DFT results

- rock-salt HfN (space group Fm-3m): r²SCAN+rVV10 bulk modulus 289 GPa [experimental value: bulk modulus = 306 GPa (rock salt)]
- PdSbAs (space group No. 198): DFT (r2SCAN) bulk modulus 108 GPa
- K4Ni3O6 (space group No. 1): r²SCAN+U bulk modulus 42 GPa
- Au3In20VSe32 (space group Cm): r²SCAN+rVV10 bulk modulus 31 GPa
- Cu24PdTi4Mo3Se32 (space group No. 121): DFT (r2SCAN) bulk modulus 36 GPa
- ZnTiN2 (space group No. 122): DFT (r2SCAN) bulk modulus 172 GPa
- VMnP2 (space group Pmc21), no spin: DFT (r2SCAN) bulk modulus 193 GPa
- CaLaPd4Si4 (space group No. 123): DFT (r2SCAN) bulk modulus 121 GPa
- LiTi2V3O8 (space group No. 166): r²SCAN+U bulk modulus 169 GPa
- NaCu3O2 (space group Ibam): r²SCAN+U bulk modulus 86 GPa
- Nb5Si3B (space group No. 193): DFT-PBEsol bulk modulus 216 GPa
- Mn7Sb10O18I8 (space group No. 2): r²SCAN+U+rVV10 bulk modulus 25 GPa